Calculated properties

Within PBE+D3(BJ), Sb substituting for Se (site 3 of 5) in Pt3TeSe5 in P3m1 (1 in 20) is found to have an energy of substitution of 0.05 eV.

Measurements on PtSi (Pnma) find a work function of 5.4 eV (approximate mid-value of reported values). Within PBEsol, the (001) facet of orthorhombic platinum silicide in Pnma (thickness t = 9.0 Å) is found to have a work function of 4.86 eV.